Computed values

With DFT (PBEsol), we obtain for AsGaIn2Li4 (R-3m) a lattice constant a of 4.591 angstrom, a cell parameter along the c axis of 22.66 angstrom, a D_calc of 4.842 g/cm^3, an average distance from each atom to its closest neighbor of 2.732 angstrom, a d_min(As–first shell) of 2.670 angstrom and a maximum distance from As to its first-shell neighbors of 2.780 angstrom. With DFT (PBEsol), we obtain for AlIn2O6Sc (R3) a lattice constant a of 5.276 angstrom, a cell parameter along the c axis of 14.06 angstrom, a D_calc of 5.845 g/cm^3, an average distance from each atom to its closest neighbor of 1.990 angstrom, a d_min(O–first shell) of 1.918 angstrom and a maximum distance from O to its first-shell neighbors of 2.276 angstrom. With DFT (PBE), we obtain for ordered RbSnCl1.5I1.5 (Pmmm) a lattice constant a of 5.523 angstrom, a unit cell dimension b of 6.041 angstrom, a cell parameter along the c axis of 12.66 angstrom, a D_calc of 3.521 g/cm^3 and an average distance from each atom to its closest neighbor of 3.125 angstrom. Calculations on C5Hf2NbTi2 (R3m) (under biaxial strain of +1.5% in the (0001) plane) with DFT (PBE) yield a lattice constant a of 3.231 angstrom, a cell parameter along the c axis of 38.50 angstrom, a D_calc of 8.670 g/cm^3, an average distance from each atom to its closest neighbor of 2.247 angstrom, a d_min(C–first shell) of 2.222 angstrom and a maximum distance from C to its first-shell neighbors of 2.321 angstrom. Calculations on ordered Sn0.125Ge0.25Si0.625 (P3m1) (under biaxial strain of +1.6% in the (0001) plane) with r2SCAN meta-GGA yield a lattice constant a of 4.029 angstrom, a cell parameter along the c axis of 13.04 angstrom, a D_calc of 3.662 g/cm^3, an average distance from each atom to its closest neighbor of 2.417 angstrom, a d_min(Ge–first shell) of 2.439 angstrom and a maximum distance from Ge to its first-shell neighbors of 2.550 angstrom. Calculations on AlC2HgSc6 (P4/mmm) (under biaxial strain of -0.75% in the (001) plane) with DFT (PBEsol) yield a lattice constant a of 4.427 angstrom, a cell parameter along the c axis of 9.023 angstrom, a D_calc of 4.894 g/cm^3, an average distance from each atom to its closest neighbor of 2.406 angstrom, a d_min(Hg–first shell) of 3.131 angstrom and a maximum distance from Hg to its first-shell neighbors of 3.177 angstrom. Calculations on AuNa2 (I4/mcm) with DFT (PBE) yield a lattice constant a of 7.374 angstrom, a cell parameter along the c axis of 5.670 angstrom, a D_calc of 5.235 g/cm^3 and an average distance from each atom to its closest neighbor of 2.996 angstrom. Experiment gives AuNa2 (I4/mcm) a = 7.417, c = 5.522 Å (CuAl2 type). With DFT (PBEsol), we obtain for AgAuBiCu (P3m1) a lattice constant a of 3.198 angstrom, a cell parameter along the c axis of 8.656 angstrom, a D_calc of 12.50 g/cm^3 and an average distance from each atom to its closest neighbor of 2.721 angstrom. With r2SCAN meta-GGA, we obtain for ordered Sn0.3Si0.7 (I-4m2) (under uniaxial strain of -0.75% in the [001] direction) a lattice constant a of 4.066 angstrom, a cell parameter along the c axis of 28.93 angstrom, a D_calc of 3.839 g/cm^3, an average distance from each atom to its closest neighbor of 2.467 angstrom, a d_min(Si–first shell) of 2.401 angstrom and a maximum distance from Si to its first-shell neighbors of 2.557 angstrom. Calculations on ordered MnSe0.5Te0.5 (C222) (under uniaxial strain of +2% in the [001] direction) with DFT (PBEsol) yield a lattice constant a of 5.752 angstrom, a unit cell dimension b of 5.916 angstrom, a cell parameter along the c axis of 6.039 angstrom, a D_calc of 5.115 g/cm^3, an average distance from each atom to its closest neighbor of 2.514 angstrom and a d_min(Te–first shell) of 2.650 angstrom. Calculations on O6Pb2SbSc (P4/mmm) (under uniaxial strain of -3% in the [110] direction) with DFT (PBEsol) yield a lattice constant a of 5.658 angstrom, a cell parameter along the c axis of 4.100 angstrom, a D_calc of 8.574 g/cm^3, an average distance from each atom to its closest neighbor of 2.143 angstrom, a d_min(Sc–first shell) of 2.010 angstrom and a maximum distance from Sc to its first-shell neighbors of 2.114 angstrom. With PBE+D3(BJ), we obtain for SnPtS2Se2 (Pm) (+4.5% biaxial strain in the (001) plane) a lattice constant a of 6.703 angstrom, a unit cell dimension b of 3.876 angstrom, a cell parameter along the c axis of 9.950 angstrom, a D_calc of 6.883 g/cm^3, an average distance from each atom to its closest neighbor of 2.584 angstrom and a d_min(Pt–first shell) of 2.481 angstrom. Calculations on Al2GaIn3Sb6 (Cm) (under biaxial strain of +1.6% in the (100) plane) with DFT (PBEsol) yield a lattice constant a of 14.79 angstrom, a unit cell dimension b of 4.556 angstrom, a cell parameter along the c axis of 12.85 angstrom, a D_calc of 5.107 g/cm^3, an average distance from each atom to its closest neighbor of 2.713 angstrom and a d_min(Ga–first shell) of 2.659 angstrom. Calculations on Co10La2Ni6Zr (R3m) with DFT (PBE) yield a lattice constant a of 8.416 angstrom and a cell parameter along the c axis of 12.55 angstrom. With DFT (PBEsol), we obtain for C2HfSi (P63mc) a lattice constant a of 3.345 angstrom, a cell parameter along the c axis of 10.72 angstrom, a D_calc of 7.375 g/cm^3, an average distance from each atom to its closest neighbor of 1.945 angstrom, a d_min(Si–first shell) of 1.852 angstrom and a maximum distance from Si to its first-shell neighbors of 2.001 angstrom. With DFT (PBEsol), we obtain for NbO5V (Cm) (under biaxial strain of +1.2% in the (010) plane) a lattice constant a of 12.40 angstrom, a unit cell dimension b of 3.668 angstrom, a D_calc of 4.028 g/cm^3, an average distance from each atom to its closest neighbor of 1.757 angstrom, a maximum distance from V to its first-shell neighbors of 2.071 angstrom and an out-of-plane strain normal to (010) of -0.815 %.